Simulation summary

Crystal  Space group  Case  Functional  Remark  Result  expt.
HfTaNbC<sub>3</sub>  Imm2, orthorhombic  -1.5% uniaxial strain along [100]  PBEsol  -  min. optical phonon freq. at Γ (imag. as negative) 142.9 1/cm  -
BiSbSTe<sub>2</sub>  Cm, monoclinic  -  r2SCAN+D3(BJ)  -  min. optical phonon freq. at Γ (imag. as negative) -28.52 1/cm  -
Ba<sub>2</sub>ZnTe<sub>2</sub>F<sub>2</sub>  P-4m2, tetragonal  -  r2SCAN  -  min. optical phonon freq. at Γ (imag. as negative) 62.93 1/cm; average electronic part of the relative permittivity 5.199; directionally averaged long-wavelength refractive index 2.280  -
Ta2RuNiSn2  I-42d  -  MACE-MPA-0 (machine-learned potential)  -  min. optical phonon freq. at Γ (imag. as negative) 77.63 1/cm  -
VPt  P4/mmm, tetragonal  +4.5% biaxial strain in the (100) plane, other dimensions held  HSE12s  -  min. optical phonon freq. at Γ (imag. as negative) 132.2 1/cm  -
HfO2  Pca21  at 2.5 GPa  r2SCAN  -  min. optical phonon freq. at Γ (imag. as negative) 127.5 1/cm; directionally averaged lattice thermal conductivity κ<sub>L</sub> at 300 K 13.24 W/m-K; direction-averaged lattice contribution to the thermal conductivity at 300 K with every element isotopically pure 13.29 W/m-K  HfO2 (phase not stated) at ambient pressure: thermal conductivity = 1.1 W/(m K) (298 K)
KLiBe<sub>2</sub>As<sub>2</sub>  P-3m1, trigonal  -  PET-OMAD-S+D3(BJ) (machine-learned potential)  doubtful: it relaxed to a cell whose proportions differ from the given one's by over 8%  min. optical phonon freq. at Γ (imag. as negative) 100.5 1/cm  -
KNaCu2Se2  P-3m1  -3% biaxial strain in the (0001) plane, other dimensions held  r2SCAN  -  min. optical phonon freq. at Γ (imag. as negative) 55.21 1/cm  -
MoPt2-type WPt<sub>2</sub>  -  -  PET-OMAD-S (machine-learned potential)  -  min. optical phonon freq. at Γ (imag. as negative) 109.6 1/cm  -
Ga<sub>3</sub>AlSb<sub>4</sub>  Amm2, orthorhombic  -  PET-OMAD-S (machine-learned potential)  -  min. optical phonon freq. at Γ (imag. as negative) 42.01 1/cm  -
In<sub>2</sub>Ga<sub>3</sub>P<sub>3</sub>As<sub>2</sub>  R3m, rhombohedral  +1% biaxial strain in the (11-20) plane  r2SCAN  -  min. optical phonon freq. at Γ (imag. as negative) 40.23 1/cm  -
platinum digermanide  Fm-3m, cubic  -  HSE06  -  min. optical phonon freq. at Γ (imag. as negative) 167.3 1/cm  -
LaPtPb3  I4mm  -  r2SCAN  -  min. optical phonon freq. at Γ (imag. as negative) 31.95 1/cm  -
InGeGaTe<sub>3</sub>  I4mm, tetragonal  +2% biaxial strain in the (100) plane, other dimensions held  PET-OMat-S (machine-learned potential)  -  min. optical phonon freq. at Γ (imag. as negative) -73.19 1/cm  -
eta-Ti<sub>3</sub>N<sub>2</sub>  R-3m, rhombohedral  at 10 GPa  r2SCAN  -  min. optical phonon freq. at Γ (imag. as negative) 162.9 1/cm  -
RbKPdBr<sub>4</sub>  Pmmm, orthorhombic  at 1.5 GPa  PBEsol  -  min. optical phonon freq. at Γ (imag. as negative) 63.11 1/cm  -
gallium(III) arsenide  P6<sub>3</sub>/mmc, hexagonal  -  r2SCAN  -  min. optical phonon freq. at Γ (imag. as negative) 61.00 1/cm  -
α-Al<sub>4</sub>SiC<sub>4</sub>  -  -  HSE06  -  min. optical phonon freq. at Γ (imag. as negative) 84.54 1/cm  -
Cd<sub>6</sub>S<sub>3</sub>Se<sub>2</sub>Te  P-4m2, tetragonal  -  PET-OMat-S (machine-learned potential)  -  min. optical phonon freq. at Γ (imag. as negative) 25.91 1/cm; directionally averaged lattice thermal conductivity κ<sub>L</sub> at 300 K 4.810 W/m-K; in-plane (⊥ c) lattice thermal conductivity at 300 K 5.061 W/m-K; lattice thermal conductivity in the c direction at 300 K 4.309 W/m-K; direction-averaged lattice contribution to the thermal conductivity at 300 K with every element isotopically pure 4.898 W/m-K  -
Ir<sub>5</sub>Co<sub>3</sub>  P4/mmm, tetragonal  -  HSE06  -  min. optical phonon freq. at Γ (imag. as negative) 52.69 1/cm  -
IrAu<sub>3</sub>  Pm-3m, cubic  -  vdW-DF-cx  -  min. optical phonon freq. at Γ (imag. as negative) 103.6 1/cm  -
NbAg2  P6/mmm  at 12 GPa  r2SCAN  -  min. optical phonon freq. at Γ (imag. as negative) 60.85 1/cm  -
Nb3Ni  Pm-3n  -  SevenNet-l3i5 (machine-learned potential)  -  min. optical phonon freq. at Γ (imag. as negative) 87.67 1/cm  -
RbMgSb  P4/nmm  -  PET-MAD-S 1.6 (machine-learned potential)  -  min. optical phonon freq. at Γ (imag. as negative) 64.06 1/cm  -